Computed values

DFT (PBEsol) gives a neutral Cu vacancy (site 4 of 6) in Cu11Ga3 [Pm] (28-atom cell) a density of states within about 0.4 eV of the Fermi energy of 0.309 states/eV per atom.

DFT (PBEsol) predicts that the (0001) surface of Rh2NiAl4 [R-3m] (13.3 Å film) has a surface energy of 1.64 J/m2.